Calculated properties

cubic Ru3HfC [Pm-3m], F replacing C (F_{C}), 1/8 substitution by DFT (r2SCAN) => density of states within about 0.4 eV of the Fermi energy 0.526 states/eV per atom
trigonal Mg5CaAs4(11-20) [P-3m1], 8.6 Å slab by DFT (PBEsol) => electron affinity (EA) 3.51 eV
CsEuF3 [Pm-3m], Ca substituting for Eu, 1 in 8 by DFT (PBEsol) => substitutional energy -0.71 eV
monoclinic GaBaP2O8 [C2/m], C replacing P (C_{P}), 1/8 substitution by DFT (r2SCAN) => lattice parameter along the a axis 8.068 angstrom, lattice parameter b 5.129 angstrom, cell parameter along the c axis 7.774 angstrom, mean dopant-site bond length (CN = 4) 1.372 angstrom, ΔV_atom/V_atom -1.368 %
tetragonal Fe3Ti2Sc [P4/mmm] by DFT-LDA (remark: doubtful: it includes the strain energy of another functional's geometry) => formation energy -0.32 eV/atom
tetragonal Pd5MnS [P4/mmm], Mg replacing Mn (Mg_{Mn}), 1/4 substitution by SevenNet-0 (machine-learned potential) => substitutional energy -1.35 eV
hexagonal close-packed barium(0001), 7.1 Å slab by DFT (r2SCAN) => workfunction 2.28 eV; vs measured: Ba (phase not stated): work function 2.52 eV (approximate, surface-state dependent, photoelectric effect)
rhombohedral Sr2NaKBr6 [R3] by DFT (PBEsol) => formation energy -2.06 eV/atom
rhombohedral CoIrZr2 [R-3m], neutral Co antisite on the Zr site (Co_{Zr}), 32-atom simulation cell, with respect to the elemental phases by DFT (PBEsol) => E_form 1.84 eV
AlB2-type Ga2Ba by DFT (r2SCAN) (remark: doubtful: the k-mesh, or the interpolation on it, may be too coarse) => lattice parameter along the a axis 4.399 angstrom, cell parameter along the c axis 5.165 angstrom, average nearest-neighbor distance around Ga (CN = 3) 2.540 angstrom; vs measured: a = 4.429, c = 5.076 Å (AlB2 type)
monoclinic AlIn3As2Sb2 [Pm], Pb replacing In (Pb_{In}) (site 3 of 3), 1/12 substitution by DFT (r2SCAN) => calculated energy gap between occupied and unoccupied states 0.000 eV
SrMo2Si2C [P4/mmm], N substituting for C, 1 in 4 by HSE03 => density of states within about 0.4 eV of the Fermi energy 0.343 states/eV per atom
monoclinic Sn3ZrTe4S4 [P2/m] by r²SCAN+D3(BJ) (remark: doubtful: it includes the strain energy of another functional's geometry) => formation energy referenced to the P2/m phases of ZrSn3S8 and ZrSn3Te8 10.88 meV per atom
Ga7AlAs7Sb [R3m], neutral Al interstitial, 48-atom cell, from the pure elements by rMS-RPBEl (remark: doubtful: it includes the strain energy of another functional's geometry) => E_form 2.09 eV
In6P5Sb [P3m1], neutral P vacancy (site 5 of 5), 36-atom cell by SCAN+rVV10 => calculated energy gap between occupied and unoccupied states 0.000 eV
cubic WFr2Br6(111) [Fm-3m], 18.5 Å slab by DFT (PBEsol) => density of states within about 0.2 eV of the Fermi energy 1.333 states/eV per atom
orthorhombic Al2FeMn(110) [Cmcm], 8.1 Å slab by DFT (PBEsol) => workfunction 4.66 eV
RuZnSn4 [I4/mcm], neutral Sn-on-Zn antisite, 24-atom cell, from the pure elements by DFT (PBEsol) => E_form 1.32 eV
tetragonal MnZnAsO [P4/nmm], neutral interstitial O (O_{i}), 32-atom simulation cell, with respect to the elemental phases by DFT (r2SCAN) (remark: doubtful) => E_form -0.14 eV
orthorhombic NiCoSi [Pnma] by DFT (PBEsol) => formation energy -0.57 eV/atom
monoclinic Cu5Au2Pd4(100) [C2/m], 19.2 Å slab by r²SCAN+SOC (remark: doubtful) => density of states within about 0.2 eV of the Fermi energy 0.312 states/eV per atom
rock-salt GaN [Fm-3m], (110) surface, 13.4 Å film by WC (remark: doubtful: it includes the strain energy of another functional's geometry) => γ_surf 1.91 J/m2
tetragonal HfMgSb(001) [P4/nmm], 14.7 Å slab by DFT (r2SCAN) => workfunction 3.82 eV
K5Li3O4 [P-43m] by DFT (PBEsol) (remark: doubtful: the cell and its end members may not have kept one structure) => formation energy referenced to the Fm-3m phases of Li2O and K2O 306.0 meV per atom
CsCl-type RhIn [Pm-3m], Si substituting for In, 6.25% Si by HISS => density of states within about 0.4 eV of the Fermi energy 0.414 states/eV per atom
GaAl2PSb2 [Cm] by hybrid DFT (HSE06) => calculated maximum bandgap in the neighbourhood of the Fermi energy 1.357 eV, calculated energy gap between occupied and unoccupied states 1.357 eV
tetragonal Sn4AuNi [P4/mmm] by DFT (r2SCAN) => lattice parameter along the a axis 4.516 angstrom, cell parameter along the c axis 6.668 angstrom, density ρ 8.918 g cm⁻³, average distance from each atom to its closest neighbor 2.762 angstrom, average nearest-neighbor distance around Ni (CN = 8) 2.739 angstrom
SrTaF7 [P21/m], (010) surface, 7.2 Å film by r²SCAN+rVV10+SOC => γ_surf 0.41 J/m2
MgTiZn2 [Fm-3m], (110) surface, 6.7 Å film by r²SCAN+D3(BJ) => workfunction 4.46 eV
Cd4S3Te [R3m], As substituting for S (site 2 of 3), 1 in 12 by DFT (PBEsol) => substitutional energy 1.85 eV
monoclinic AlCa2GeAs(010) [P21/m], 12.7 Å slab by hybrid DFT (HSE06) => electron affinity (EA) 2.99 eV
monoclinic SnSi4C2Ge3 [Cm], Al replacing Si (Al_{Si}) (next to 2 C), 1/12 substitution by PET-OMat-S (machine-learned potential) => substitutional energy -0.77 eV